compound	space group	system	functional	remark	surface energy [J/m²]
HfVGe	P4/nmm	(001) face, 21.6 Å thick	PET-OMAD-S (machine-learned potential)	-	1.9
TiRh2Al	I4/mmm	(100) surface, 4.1 Å film	r2SCAN	-	2.2
TiVS3	P21/m	(010) face, 9.7 Å thick	BEEF-vdW	doubtful: it includes the strain energy of another functional's geometry	0.8
Pb2CdSeTe2	P3m1	(11-20) face, 4.4 Å thick	BLYP	doubtful: it includes the strain energy of another functional's geometry	0.0
La2Pd6B	R-3m	(0001) face, 10.3 Å thick	r2SCAN+SOC	doubtful: it includes the strain energy of another functional's geometry	0.9
FeRh2In	Fm-3m	(110) face, 6.5 Å thick	HSE06	doubtful: it includes the strain energy of another functional's geometry	1.7
MgCdZnSe3	P63mc	(10-10) surface, 3.6 Å film	HSE06	-	0.3
NbRhAu	I4mm	(110) face, 4.7 Å thick	r2SCAN+SOC	-	1.6